crystal  case  functional  remark  result
the gas-phase oxidative addition NbHCp2 + NH3 → NbH2(NH2)Cp2  -  ωB97M-V//ωB97X-D3(BJ)  this method missed its lab check on activation energies  H(TS) − H(separated reactants) at 298 K on the triplet (S = 1) surface 203.0 kJ mol⁻¹
amorphous phase of In-Ga-Zn-O with 5:1:6 cation stoichiometry  In atom (bonded to 5 O; to 6 O without the defect; 2.49 Å from the defect) at an O vacancy with one H 2.5 Å away (charge -1; as H on metal; the missing O was bonded to 2 In and 2 Zn; the metals nearest to the vacant site are In at 1.6 Å, In at 1.9 Å, In at 2.5 Å, Zn at 2.5 Å and Zn at 2.8 Å)  LAK on r2SCAN geometries  such values missed their lab check, which had only other elements; a learned potential made the glass; it may ionize in a larger cell; metals trap two of the electrons, and in HSE06 such forms are almost never as stable as charge +1; includes a lasting rearrangement of the glass; the sign means little, as η is near 1  ¹¹⁵In NMR quadrupolar coupling parameter C_Q 134 MHz
densified amorphous SiO2  reaction Si-O + H2 → Si-H + H-O of one molecule with one Si-O bond, at one 1.65 Å bond picked for a low product, with the attacked Si bonded to 4 O, and the leaving O to 2 Si at an angle of 124° to the bond  r2SCAN on r2SCAN+rVV10 geometries  the same calculation in r2SCAN+rVV10 missed its lab check on reaction energies; the glass is a bond-switching model  energy of the product minus that of the free molecule plus the empty glass 0.40 eV
monoclinic hafnia  tantalum substituting for hafnium neighboring nitrogen substituting for oxygen, lowest-energy configuration for each charge state  DFT-r2SCAN  the supercell may bias an open shell's anisotropy; not checked against measurements  dΔE_f/dε for (001) in-plane biaxial strain (positive in tension), q = -1, ε<sub>F</sub> = 0 at the VBM -20 meV/%; strain derivative of the defect formation energy under uniaxial tension along [100], charge state -1, Fermi level at the VBM -55 meV/%
amorphous phase of In-Ga-Zn-O with 3:1:1 cation stoichiometry  In atom (bonded to 5 O; to 6 O without the defect; 2.56 Å from the defect) at an O vacancy holding two H (charge 0; as two H on metals; the missing O was bonded to 4 In; nearest metals In at 2.1 Å, In at 2.2 Å, In at 2.4 Å, In at 2.6 Å and In at 3.8 Å)  DFT-r2SCAN  such values missed their lab check, which had only other elements; a learned potential made the glass; the structure isn't a minimum in HSE06  ¹¹⁵In NMR quadrupolar coupling parameter C_Q -191 MHz; electric field gradient asymmetry parameter 0.67
H/Si(111) at a coverage of one H on every top-layer Si atom  etch step (*Si)GeH2(OH) + H(g) → *Si• + GeH3(OH)(g) (H• breaking the last Ge-Si back bond, from the Ge side), periodic slab with a lateral area of 1.15 nm²  HSE06-D3(BJ)//r2SCAN+rVV10 with a ωB97M-V cluster correction  not checked against measurements  initial-state adsorption energy E<sub>ad</sub> (negative for binding) 0.02 eV; ΣE(isolated products) − ΣE(isolated reactants) -0.73 eV; E(adsorbed products) − E(separated reactants) -1.04 eV; energy required to desorb the volatile reaction product 0.31 eV